Simulation summary

r2SCAN+rVV10 run on Ti3Sn (Cmcm) finished: energy of formation = -0.36 eV per atom